Task: estimate the DFT (r2SCAN) result for Ta3Nb2Au [P4/mmm].
Answer: avg. Bader charge (Ta) 0.36 e, avg. Bader charge (Nb) 0.16 e and avg. Bader charge (Au) -1.40 e

Task: estimate the DFT (r2SCAN) result for ZrPdP [P-62m].
Answer: Im ε_inter at ħω = 0.5 eV 53, Im ε_inter at ħω = 0.75 eV 19, Im ε_inter at ħω = 1 eV 17, Im ε_inter at ħω = 1.25 eV 21, Im ε_inter at ħω = 1.5 eV 22 and Im ε_inter at ħω = 2 eV 15

Task: estimate the r2SCAN+rVV10 result for CrNbS4 [P2/m].
Answer: maximum spin moment within an atomic sphere 2.58 Bohr magnetons

Task: estimate the DFT (r2SCAN) result for Sr2NiRhIn4 [Amm2].
Answer: Im ε_inter at ħω = 3 eV 12 and Im ε_inter at ħω = 5 eV 5.4